Calculated properties

| Compound | Space group | Theory | Result |
|---|---|---|---|
| Na₃SbTeSe₃ | R3m, No. 160 | r2SCAN+rVV10 | volume 27.3 Å³ per atom |
| PdS₂O₇ (palladium(II) disulfate) | P6₃/m, No. 176 | vdW-DF-cx | density 2.30 g/cm³; energy above competing phases 30 meV/atom |